At the PBEsol level, WOS (Cmmm) shows an electronic density of states near the Fermi level (within about 0.2 eV) of 0.346 states/eV per atom. According to PBE+D3(BJ), a sheet of tetragonal Al₂SbAs (P4mm) (2-layer stack) has an electronic density of states near the Fermi level (within about 0.2 eV) of 0.092 states/eV per atom. According to LDA (VWN), orthorhombic VWSi₄ (Cmmm) has an electronic density of states near the Fermi level (within about 0.2 eV) of 0.331 states/eV per atom. At the r²SCAN level, a hexagonal Pt₂Si₃(0001) slab (P6₃/mmc) (6.1-Å-thick slab) shows an electronic density of states near the Fermi level (within about 0.2 eV) of 0.303 states/eV per atom. At the PBEsol level, the (100) surface of Au3In (Pmmn) (7.0 Å film) shows an electronic density of states near the Fermi level (within about 0.2 eV) of 0.426 states/eV per atom. According to r²SCAN+D3(BJ), a (101̄0) slab of silver subfluoride (Ag₂F) (P3̄m1) (7.6-Å-thick slab) has an electronic density of states near the Fermi level (within about 0.2 eV) of 0.143 states/eV per atom. According to PBEsol, a C49 HfSi₂(001) slab (Cmcm) (5.5-Å-thick slab) has an electronic density of states near the Fermi level (within about 0.2 eV) of 0.447 states/eV per atom. According to PBE, a (10-10) film of MnBi (around 11 angstroms thick, outermost bismuth swapped out for arsenic) has an electronic density of states near the Fermi level (within about 0.2 eV) of 0.476 states/eV per atom, a spin polarization around the Fermi energy of -3.58 % and a largest local spin magnetic moment μ_spin of 3.636 μB. According to PBE, the (010) surface of CrFeTe2 (Imm2) (17.1 Å film) has an electronic density of states near the Fermi level (within about 0.2 eV) of 0.791 states/eV per atom, a spin polarization around the Fermi energy of -13.34 % and a largest local spin magnetic moment μ_spin of 3.393 μB. At the r²SCAN level, an orthorhombic CoNiGe₂(010) slab (Pmc2₁) (17.6-Å-thick slab) shows an electronic density of states near the Fermi level (within about 0.2 eV) of 0.337 states/eV per atom. According to PBEsol, a (110) film of AlCu (around 8 angstroms thick, outermost aluminum swapped out for indium) (remark: doubtful) has an electronic density of states near the Fermi level (within about 0.2 eV) of 0.306 states/eV per atom. At the AM05 level, B27 TiSi shows an electronic density of states near the Fermi level (within about 0.2 eV) of 0.315 states/eV per atom.